HSE06 hybrid DFT predicts that V_O with added F near the a-HfO2/a-Al2O3 interface (within non-crystalline Al2O3, 0.9 Å from interface no. 1) (remark: one site in one model; a lower structure may be missing; not checked against measurements) has a F binding energy relative to interstitial F 5.5 Å into a-Al2O3, positive if bound, EF at the VBM of a-HfO2 of 2.81 eV and a binding energy (positive if bound) relative to interstitial F 5.5 Å into the amorphous Al2O3, Fermi level at mid-gap of amorphous HfO2 of 2.81 eV.